With rev-vdW-DF2, we obtain for an ordered monolayer of the amine C4H11N (R-NH2 → RNH2*, R = butyl) on clean Ag(111) (5.56 molecules per nm², 2 per cell) (remark: not checked against measurements) a φ (uncoated substrate) of 4.77 eV. With HSE06, we obtain for the complex formed by an aluminum-for-zirconium substitution and a titanium-for-hafnium substitution in ordered Hf0.5Zr0.5O2 in Pc, No. 7 (an ordered alloy, in its lowest form at each charge) (remark: the supercell may bias an open shell's anisotropy; a doubtful electronic state; its two charges lie on unlike sites or axes; not checked against measurements) a defect level E(-1/-2) − Ev, hydrostatic strain with ΔV/V₀ = +1.5% of 3.906 eV, a (-1/-2) charge transition level above the VBM at -2% biaxial strain in the (001) plane of 4.076 eV, a (-1/-2) charge transition level above the VBM at +2% biaxial strain in the (001) plane of 3.884 eV, a Fermi level above EV at which the stable charge state changes between -1 and -2, at -1% strain under uniaxial stress along [100] of 3.960 eV and a Fermi level above EV at which the stable charge state changes between -1 and -2, at +1% strain under uniaxial stress along [100] of 3.999 eV. With binary-encounter-Bethe (BEB) theory on G0W0 levels//ωB97X-D3(BJ), we obtain for gaseous S(NMe2)2 (name: bis(dimethylamido)sulfur) (remark: this method missed its lab check) a maximum total electron-impact ionization cross section of 21.1 Å². Calculations on an In atom (with a share of the trapped electrons; neighbours O at 2.08, 2.12, 2.17, 2.26 and 2.28 Å; nearest metal In at 2.71 Å; 2.68 Å from the defect) at interstitial H (charge -1; as a hydroxyl; nearest metals In at 2.4 Å, Ga at 2.6 Å, In at 2.6 Å, In at 2.7 Å and In at 2.8 Å) in non-crystalline In-Ga oxide of metal composition In:Ga = 3:1 with LAK ΔSCF on r²SCAN geometries (remark: not checked against measurements; a learned potential made the glass; it may ionize in a larger cell; metals trap two of the electrons, and in HSE06 such forms are almost never as stable as charge +1; without the cell's charged background, about 0.2 eV higher per unit of positive charge) yield an In 3d binding energy relative to the average for indium in the defect-free film of -0.82 eV. With rev-vdW-DF2, we obtain for the elementary step SiHOC(CH3)(CHC(CH3)(O))* → SiOC(CH3)(CHC(CH3)(O))* + H* over the Co/Si-terminated CoSi2(110) slab a r(Si···H) of the scissile bond in the transition structure of 2.29 Å, a magnitude of the TS imaginary frequency with the slab atoms held fixed of 489 cm⁻¹, a net charge on the adsorbate at the saddle point (Bader partitioning) of -1.90 e and a ZPE correction to the forward barrier of -0.08 eV. Calculations on the gas-phase dissociative ionization e⁻ + Zn(dmp)2 → Zn(dmp)⁺ + dmp + 2 e⁻ (dmp: 3-dimethylaminopropyl) with PBE0-D3(BJ)//ωB97X-D3(BJ) (remark: not checked against measurements) yield a thermodynamic threshold energy at 0 K of 8.84 eV. Calculations on the complex formed by aluminum on a lattice site and interstitial chromium in diamond cubic silicon in Fd-3m, No. 227 (in its lowest form at each charge) with r2SCAN yield an ε(0/1+) − Ev of 0.13 eV, a pressure derivative of the (+1/0) level position above the valence-band maximum of 1 meV/GPa and a rate of change with pressure of EC − ET for the (+1/0) level of -19 meV/GPa. Calculations on an ordered monolayer of the amine C18H39N (R-NH2 → RNH2*, R = octadecyl) on bare (110)-oriented RuAl surface (5.32 molecules per nm², 2 per cell) with optB88-vdW on rev-vdW-DF2 geometries (remark: not checked against measurements; r2SCAN+rVV10's magnetism here may be an artefact) yield an energy change per molecule on reaction of the gas with the uncoated surface (negative if energy is released) of -2.98 eV.